optB88-vdW run on yttrium manganese aluminum germanide Y3MnAl3Ge2 in P-62m, (10-10) surface, 6.0 Å thin film (remark: not the ground state) finished: magnetic moment per atom = 0.31 μB per atom
r²SCAN run on CoNi2Pt2Pd in I-4m2 finished: magnetic moment per atom = 0.80 μB per atom